crystal, symmetry, functional, result, measured
MAX-phase V₂GeC, -, r2SCAN, mass per unit volume 6.60 g/cc; cohesive energy per atom 5.75 eV per atom; density of states at the Fermi level 0.62 per eV per atom, density = 6.5 g/cm³
monoclinic Rb₃NiO₂(O₂)₂, "C2/c, no. 15", r2SCAN+U, mean atomic volume 20.4 Å3/atom, -